Calculated properties

With HSE06, we obtain for Y2Te2S (Ibam) an electronic permittivity of 7.98, a refractive index of 2.83, a birefringence of 0.119, a reflectance below the gap of 0.228 and an electronic polarisability of 24.4 Å³ per formula unit.